Computed values

At the r²SCAN+rVV10 level, La₂TeS₂ (Immm) shows a ΔH_f of -2.2 eV per atom.
According to DFT (r2SCAN), CuNbB (Cmcm) has a ΔH_f of -0.4 eV per atom.
According to DFT (r2SCAN), Cd₂Pd₁₁Ba₄ (R3̄m) has a ΔH_f of -0.5 eV per atom.
According to r²SCAN+rVV10, hafnium(I) chloride (HfCl) (R3̄m) has a ΔH_f of -1.5 eV per atom.
At the DFT (r2SCAN) level, Pt₆ThB₂ (R3̄m) shows a ΔH_f of -0.8 eV per atom.
At the r²SCAN+rVV10 level, Cs2SnO2 (P21/c) shows a ΔH_f of -1.6 eV per atom.
According to DFT (r2SCAN), SnYSbO₆ (P3̄1c) has a ΔH_f of -2.4 eV per atom.
According to r²SCAN+rVV10, BeRb₂S₂ (Ibam) has a ΔH_f of -1.3 eV per atom.
At the DFT (r2SCAN) level, Nb₂MgB₆ (P6/mmm) shows a ΔH_f of -0.6 eV per atom.
At the r²SCAN+D4 level, lanthanum sulfoiodide (LaSI) (P4/nmm) shows a ΔH_f of -2.2 eV per atom.
According to r²SCAN+rVV10, sodium hexafluoroplumbate(IV) (Na₂PbF₆) (Immm) has a ΔH_f of -2.6 eV per atom.
At the r²SCAN+rVV10 level, BiLiOCl₂ (P4/nmm) shows a ΔH_f of -1.7 eV per atom.
At the HSE06+D3 level, LiInI₄O₁₂ (P1̄) shows a ΔH_f of -0.6 eV per atom.
According to r²SCAN+rVV10, Er2Se2S (Immm) has a ΔH_f of -2.2 eV per atom.
According to DFT (r2SCAN), ZnBa₂PN (P2₁/m) has a ΔH_f of -0.9 eV per atom.
At the DFT (r2SCAN) level, Si5O(AsO4)6 (R-3) shows a ΔH_f of -1.9 eV per atom.
According to r²SCAN+rVV10, BiCu3S3 (P212121) has a ΔH_f of -0.3 eV per atom. Measurements on it find a formation enthalpy of -209.9 kJ/mol, or -0.3108 eV/atom (298 K, EMF).
According to DFT (r2SCAN), TiCa₂S₄ (Cmm2) has a ΔH_f of -2.0 eV per atom.
At the DFT (r2SCAN) level, potassium metastannate (K₂SnO₃) (Pnma) shows a ΔH_f of -1.8 eV per atom.
At the DFT (r2SCAN) level, Pt₆Zr₇Lu₃ (Amm2) shows a ΔH_f of -1.0 eV per atom.
According to r²SCAN+rVV10, BiBO3 (Cc) has a ΔH_f of -2.0 eV per atom.
According to DFT (r2SCAN), CsNaPd4As4 (C2/m) has a ΔH_f of -0.5 eV per atom.
At the DFT (r2SCAN) level, Y₂O₂ICl (R3m) shows a ΔH_f of -3.2 eV per atom.
According to DFT (r2SCAN), TaMgLi₃O₅ (P1̄) has a ΔH_f of -2.7 eV per atom.
According to optB86b-vdW, SnInF₃ (Pnma) has a ΔH_f of -2.0 eV per atom.
At the DFT (r2SCAN) level, NaVF6 (R-3) shows a ΔH_f of -3.0 eV per atom.
At the DFT (r2SCAN) level, AlGa₂Cu₂ (P3̄m1) shows a ΔH_f of -0.1 eV per atom.
At the DFT (r2SCAN) level, Gd₃O₄Br (P4/mmm) shows a ΔH_f of -3.4 eV per atom.
At the DFT (r2SCAN) level, CuBa₂Si (Cmcm) shows a ΔH_f of -0.2 eV per atom.
According to DFT (r2SCAN), PaLa₂PO₄ (R3̄m) has a ΔH_f of -3.4 eV per atom.
According to vdW-DF3-opt2, SnP2S6 (R3) has a ΔH_f of -0.3 eV per atom.
According to r²SCANh, RuCeC₂ (Amm2) has a ΔH_f of -0.3 eV per atom.